1. (130)-oriented SiO2 surface (C2/m, No. 12), terminated by O over Si, from the bulk band edges: DFT-r2SCAN ionization potential 8.56 eV [measured: SiO2 (amorphous): ionisation energy 9.4 eV]
2. (100)-oriented BaAgTeF surface (P4/nmm, No. 129), terminated by BaAgTeF over BaAgTeF, from the bulk band edges: DFT-HSE06 ionization potential 4.15 eV